Simulation summary

When the (001) surface of FeB-type TiSi [Pnma] (9.9 Å film) is calculated with RPBE (remark: doubtful: it includes the strain energy of another functional's geometry), the surface energy σ is 2.31 J/m^2.

When the (112̄0) surface of Ga₄AlN₃P₂ [R3m] (5.1 Å thick film) is calculated with DFT-r2SCAN (remark: doubtful: it includes the strain energy of another functional's geometry), the surface energy σ is 0.91 J/m^2.

When the (112̄0) surface of Ga₂AlP₃ [P3m1] (7.8 Å thick film) is calculated with PET-OMAD-S (machine-learned potential), the surface energy σ is 0.92 J/m^2.

When the (11-20) surface of K4BePAs [R3m] (8.5 Å film) is calculated with DFT-PBE, the surface energy σ is 0.32 J/m^2.

When the (112̄0) surface of 2H-aluminum phosphide (9.7 Å thick film) is calculated with DFT-r2SCAN, the surface energy σ is 0.96 J/m^2.

We ran MACE-MPA-0 (machine-learned potential) on the (112̄0) surface of HfNbCrN₃ [P3m1] (9.5 Å thick film) and found that its surface energy σ is 2.02 J/m^2.

When the (001) surface of W₂MoSi₆ [C222] (6.6 Å thick film) is calculated with DFT-r2SCAN (remark: doubtful: it includes the strain energy of another functional's geometry), the surface energy σ is 2.21 J/m^2.

We ran DFT-PBEsol on the (100) surface of Ni3Fe [I4/mmm] (3.5 Å film) and found that its surface energy σ is 2.65 J/m^2.

When the (10-10) surface of TiMoN2 [P-3m1] (7.4 Å film) is calculated with DFT-PBE (remark: doubtful: it includes the strain energy of another functional's geometry), the surface energy σ is 2.13 J/m^2.

When the (100) surface of HfSnO₄ [Cmmm] (6.8 Å thick film) is calculated with CHGNet 0.3.0 (machine-learned potential), the surface energy σ is 0.74 J/m^2.

We ran DFT-PBE on the (111) surface of alpha′-Ag₃In [Pm3̄m] (9.6 Å thick film) (remark: doubtful: it includes the strain energy of another functional's geometry) and found that its surface energy σ is 0.52 J/m^2.

We ran MACE-MPA-0 (machine-learned potential) on the (001) surface of Nb₃Mo₄ [C2/m] (21.3 Å thick film) and found that its surface energy σ is 2.82 J/m^2.

When the (112̄0) surface of ZrTiCS [R3m] (8.4 Å thick film) is calculated with vdW-DF-cx (remark: doubtful: it includes the strain energy of another functional's geometry), the surface energy σ is 2.46 J/m^2.

We ran DFT-PBEsol on the (11-20) surface of Al5N2P2As [R3m] (5.4 Å film) and found that its surface energy σ is 0.72 J/m^2.

When the (010) surface of MgZn₂O₃ [Imm2] (4.9 Å thick film) is calculated with DFT-PBE, the surface energy σ is 0.94 J/m^2.

We ran MS2 on the (101̄0) surface of TaV₂Nb₃N₆ [P6̄2m] (8.7 Å thick film) (remark: doubtful: it includes the strain energy of another functional's geometry) and found that its surface energy σ is 3.09 J/m^2.